First-principles data

| compound | system | functional | remark | result |
|---|---|---|---|---|
| α-cristobalite SiO2(101) slab terminated by 4.9 single Si–OH groups per nm² of surface | etch step (*O)3SiCl + HF(g) → (*O)2SiClF + *OH (HF breaking the Si-O back bond), periodic slab with a lateral area of 1.63 nm² | transition-state theory on rev-vdW-DF2//r2SCAN+rVV10 | r2SCAN+rVV10 missed its lab check on barriers | log10 of the rate of crossing the barrier in s⁻¹ (from the gas at 1 Torr, per free site, 25 °C) -12.8; log10 of the rate of crossing the barrier in s⁻¹ (from the gas at 1 Torr, per free site, 250 °C) -6.3; log10 of the rate of crossing the barrier in s⁻¹ (from the gas at 1 Torr, per free site, 600 °C) -2.8; log10 of the rate constant of crossing the barrier in s⁻¹ (from the adsorbed state, 25 °C) -12.0; log10 of the rate constant of crossing the barrier in s⁻¹ (from the adsorbed state, 250 °C) -1.6; log10 of the rate constant of crossing the barrier in s⁻¹ (from the adsorbed state, 600 °C) 3.9 |
| H-covered Si(001)-2×1 | reaction Si3H8(g) + H* → SiH3* + Si2H6(g) (exchange with a surface group; the molecule's Si atom gives one of its own H atoms to the leaving group, and takes the surface's) at a surface Si atom, 2.36 nm² slab cell | transition-state theory on RPBE//r2SCAN+rVV10 | not checked against measurements | log10 of the rate of crossing the barrier in s⁻¹ (from the gas at 1 Torr, per free site, 400 °C) -14.5; log10 of the rate of crossing the barrier in s⁻¹ (from the gas at 1 Torr, per free site, 600 °C) -10.9; log10 of the rate of crossing the barrier in s⁻¹ (from the gas at 1 Torr, per free site, 800 °C) -8.5; log10 of the rate of crossing the barrier in s⁻¹ (from the gas at 1 Torr, per free site, 1000 °C) -6.9 |